{"compound": "BeZnGe2N4", "space_group": "I-4, tetragonal", "method": "hybrid DFT (HSE06)", "calculated band gap [eV]": 3.83}